Y3CuO (100) surface [Cmcm, orthorhombic], d_slab = 3.6 Å by r²SCAN+D3(BJ)-ATM => DOS within ~0.4 eV of E_F 0.749 states/eV per atom
L12 AuCu3, nickel-on-gold substitution, 1 of 8 replaced by r²SCAN+rVV10 => DOS within ~0.4 eV of E_F 0.283 states/eV per atom
Pt5S4Se5Te [P3m1, trigonal], neutral selenium-on-sulfur antisite defect (site 2 of 4), periodic cell with 45 atoms by rVV10 => DOS within ~0.4 eV of E_F 0.325 states/eV per atom
Ti2Co3Ni4Al5 [P4mm, tetragonal], iridium-on-cobalt substitution (site 2 of 3), 16.7% Ir substitution by HSE12s => DOS within ~0.4 eV of E_F 0.358 states/eV per atom
CoNi7Ge4 [Pm, monoclinic], silver-on-nickel substitution (site 2 of 7), 1 of 14 replaced by r2SCAN meta-GGA => DOS within ~0.4 eV of E_F 0.493 states/eV per atom
Fe3Ir [R-3m], Co substituting for Ir, 1 in 8 by DFT (PBEsol) => DOS within ~0.4 eV of E_F 0.877 states/eV per atom, spin polarisation in the vicinity of the Fermi level -3.19 %, net μ_spin per cell 68.24 μB, maximum atom-resolved spin moment 2.655 μB
AlB2P3 [P3m1, trigonal], neutral aluminum-on-phosphorus antisite defect (site 4 of 6), periodic cell with 36 atoms by DFT (PBEsol) => DOS within ~0.4 eV of E_F 0.116 states/eV per atom
MgRh4Zn2In [P4/mmm, tetragonal], neutral indium-on-zinc antisite defect (site 2 of 2), periodic cell with 32 atoms by r2SCAN meta-GGA => DOS within ~0.4 eV of E_F 0.434 states/eV per atom
SrZrCu10 [Pmmm, orthorhombic], neutral copper monovacancy (site 4 of 5), periodic cell with 24 atoms by r2SCAN meta-GGA => DOS within ~0.4 eV of E_F 0.531 states/eV per atom
spinel CdIn2Se4 [Fd-3m, cubic], neutral cadmium monovacancy, periodic cell with 28 atoms by DFT (PBEsol) => DOS within ~0.4 eV of E_F 0.653 states/eV per atom
GaAlNP [P-4m2, tetragonal] by optB86b-vdW => DOS within ~0.4 eV of E_F 0.101 states/eV per atom
BaZn5 [Cmcm, orthorhombic] by r²SCAN+D4 => DOS within ~0.4 eV of E_F 0.374 states/eV per atom
Sr2NiGe [R3m] by HSE06 hybrid DFT => DOS within ~0.4 eV of E_F 0.609 states/eV per atom
TaNb2WSe8 [Pmm2, orthorhombic], neutral selenium monovacancy (next to 1 Nb and 2 Ta), periodic cell with 24 atoms by HSE06+D3(BJ) => DOS within ~0.4 eV of E_F 0.325 states/eV per atom
HfZrCTe [P-3m1, trigonal], neutral tellurium-on-hafnium antisite defect, periodic cell with 32 atoms by r2SCAN meta-GGA => DOS within ~0.4 eV of E_F 0.271 states/eV per atom
Sr3LaPd4 [P4/mmm, tetragonal], neutral strontium monovacancy (8-fold site), periodic cell with 32 atoms by DFT (PBEsol) => DOS within ~0.4 eV of E_F 0.406 states/eV per atom